Calculated properties

- Rh(110) with one top-layer Rh atom replaced by Sc: rev-vdW-DF2 (remark: this method missed its lab check on pure metals) Sc_Rh defect formation energy with chemical potentials from solid Sc and solid Rh -3.04 eV
- gas-phase protolytic ligand exchange between HfF4 and (CH3)3CNH2 forming Hf((CH3)3CNH)F3 and HF: ωB97M-V//ωB97X-D3(BJ) (remark: this method missed its lab check on transition metals' reaction enthalpies) heat of reaction ΔH at 298 K 96.3 kJ mol⁻¹, Gibbs free energy of reaction at 100 °C and 1 bar 103.1 kJ mol⁻¹, Gibbs free energy of reaction at 200 °C and 1 bar 105.6 kJ mol⁻¹, Gibbs free energy of reaction at 300 °C and 1 bar 108.0 kJ mol⁻¹, Gibbs free energy of reaction at 400 °C and 1 bar 110.5 kJ mol⁻¹